Computed values

Ca3In2N4 [Pnnm]; G0W0 with spin-orbit coupling; calculated VBM–CBM gap: 1.73 eV